Simulation summary

| compound | symmetry | case | method | energy of substitution [eV] |
|---|---|---|---|---|
| Ni2HfSi2 | #139 | K dopant on a Hf site (K_Hf), 1 out of 5 | HSE06 | 4.6 |